[r²SCAN] In2GaAl3As6 (P3m1): lattice constant a = 4.112 Å, lattice constant c = 20.18 Å
[PBEsol] ZrNiCuAl (F-43m), copper-site iron (Fe_Cu), 1-in-8 replacement (remark: doubtful): net spin moment of the cell = 1.02 μB, largest spin moment on one atom = 0.744 μB